Simulation summary

1. Ba2HfVS6 (P-3m1): PBEsol (remark: doubtful) average DOS within approximately ±0.2 eV of the Fermi level 0.332 states/eV per atom, spin polarization near the Fermi level 48.14 %, largest local magnetic moment (spin contribution) 0.367 Bohr magnetons
2. ordered Sn0.25Ge0.75 (P-4m2): PBE average DOS within approximately ±0.2 eV of the Fermi level 0.048 states/eV per atom
3. PtNiCuAl3 (P3m1): PBE average DOS within approximately ±0.2 eV of the Fermi level 0.252 states/eV per atom
4. AuBi2Sb2 (Aea2), on the lattice of AuSn2Sb2: PBEsol+D3(BJ) (remark: doubtful) average DOS within approximately ±0.2 eV of the Fermi level 0.472 states/eV per atom
5. CsCl-type nickel monoaluminide, at 8 GPa: PBE average DOS within approximately ±0.2 eV of the Fermi level 0.396 states/eV per atom, average electron speed at the Fermi level 7.540 10⁵ m/s
6. AsSbSeTe2 (Imm2): PBE average DOS within approximately ±0.2 eV of the Fermi level 0.634 states/eV per atom
7. MnPdPt3Ni3 (P4mm): r2SCAN average DOS within approximately ±0.2 eV of the Fermi level 0.771 states/eV per atom, spin polarization near the Fermi level -38.47 %, largest local magnetic moment (spin contribution) 3.761 Bohr magnetons
8. WGeSi (Cmcm), -1% biaxial strain in the (010) plane: PBEsol (remark: doubtful) average DOS within approximately ±0.2 eV of the Fermi level 0.162 states/eV per atom
9. HgPtP (P4/nmm), at 1.5 GPa: r2SCAN average DOS within approximately ±0.2 eV of the Fermi level 0.424 states/eV per atom
10. Ti2V2Si3Ge (Pm): PBE average DOS within approximately ±0.2 eV of the Fermi level 0.712 states/eV per atom
11. YRu2Si2 (I4/mmm), at 12 GPa: PBE average DOS within approximately ±0.2 eV of the Fermi level 0.508 states/eV per atom
12. Ti3AlSi (Pm-3m): r2SCAN+SOC average DOS within approximately ±0.2 eV of the Fermi level 0.777 states/eV per atom
13. WMoPtSi3 (Amm2): PBEsol+SOC average DOS within approximately ±0.2 eV of the Fermi level 0.702 states/eV per atom
14. V4Fe4CO (Pmmm), on the lattice of Mn4Fe4CO: PBEsol average DOS within approximately ±0.2 eV of the Fermi level 1.143 states/eV per atom, spin polarization near the Fermi level -29.26 %, largest local magnetic moment (spin contribution) 1.853 Bohr magnetons
15. ordered PtNiSi0.5Ge1.5 (Pm), +3% biaxial strain in the (001) plane: WC average DOS within approximately ±0.2 eV of the Fermi level 0.305 states/eV per atom
16. W5Mo2 (I4/mmm), +1.2% biaxial strain in the (001) plane: PBE average DOS within approximately ±0.2 eV of the Fermi level 0.525 states/eV per atom, E_strained − E_unstrained 7.597 meV atom⁻¹, mean biaxial stress (tension positive) 6.381 GPa
17. SrSnBi2 (I4/mmm): PBEsol average DOS within approximately ±0.2 eV of the Fermi level 0.593 states/eV per atom
18. ordered Hf0.25Ti0.75N (Cmmm), +3% biaxial strain in the (100) plane: LDA average DOS within approximately ±0.2 eV of the Fermi level 0.435 states/eV per atom
19. CrMoN2 (P63/mmc), +3.6% biaxial strain in the (0001) plane: PBE average DOS within approximately ±0.2 eV of the Fermi level 0.701 states/eV per atom, E_strained − E_unstrained 46.65 meV atom⁻¹, mean biaxial stress (tension positive) 20.54 GPa
20. TaMo (R-3m), at 6 GPa: r2SCAN average DOS within approximately ±0.2 eV of the Fermi level 0.826 states/eV per atom, average electron speed at the Fermi level 6.337 10⁵ m/s
21. TaNb3C4 (Pmmm), +3% uniaxial strain along [001]: TPSS average DOS within approximately ±0.2 eV of the Fermi level 0.345 states/eV per atom
22. copper monoselenide (P4/nmm): rev-vdW-DF2 average DOS within approximately ±0.2 eV of the Fermi level 0.698 states/eV per atom, average electron speed at the Fermi level 4.433 10⁵ m/s
23. TiHfSi (P63/mmc), +2.4% biaxial strain in the (0001) plane: PBE (remark: doubtful) average DOS within approximately ±0.2 eV of the Fermi level 0.390 states/eV per atom
24. Cu2NF (P-4m2): LDA+SOC average DOS within approximately ±0.2 eV of the Fermi level 0.322 states/eV per atom, average electron speed at the Fermi level 3.563 10⁵ m/s
25. ordered Si0.5Ge0.3Sn0.2 (R3m), +2.4% uniaxial strain along [0001], other dimensions held: PBEsol average DOS within approximately ±0.2 eV of the Fermi level 0.068 states/eV per atom, E_strained − E_unstrained 5.812 meV atom⁻¹, uniaxial stress (tension positive) 3.369 GPa
26. OsPt2 (Immm): PBEsol average DOS within approximately ±0.2 eV of the Fermi level 1.363 states/eV per atom, average electron speed at the Fermi level 3.434 10⁵ m/s
27. Zr3WRu2Si3 (Amm2), +3% biaxial strain in the (001) plane: LDA average DOS within approximately ±0.2 eV of the Fermi level 0.435 states/eV per atom
28. ScPSe2Te2 (P-6m2): LDA+SOC average DOS within approximately ±0.2 eV of the Fermi level 0.623 states/eV per atom
29. ordered Ge0.5Si2Sn0.5C2 (P3m1): rev-vdW-DF2 (remark: doubtful) average DOS within approximately ±0.2 eV of the Fermi level 0.190 states/eV per atom
30. PdMoTe4 (P-3m1): rev-vdW-DF2 average DOS within approximately ±0.2 eV of the Fermi level 0.655 states/eV per atom
31. AgIn (Cmmm): r2SCAN average DOS within approximately ±0.2 eV of the Fermi level 0.262 states/eV per atom, average electron speed at the Fermi level 12.81 10⁵ m/s
32. AlB2-type yttrium diboride, -1.5% uniaxial strain along [1-100]: optB88-vdW average DOS within approximately ±0.2 eV of the Fermi level 0.321 states/eV per atom, average electron speed at the Fermi level 6.032 10⁵ m/s